Calculations on the gas-phase reaction AlH2(OH) → AlH(OH) + H with ωB97M-V//PBE0-D3(BJ) (remark: not checked against measurements) yield a bond dissociation enthalpy at 298 K of 359.0 kJ mol⁻¹, a Gibbs free energy of reaction at 298 K and 1 bar of 325 kJ mol⁻¹, a Gibbs free energy of reaction at 500 K and 1 bar of 301 kJ mol⁻¹ and a Gibbs free energy of reaction at 700 K and 1 bar of 277 kJ mol⁻¹.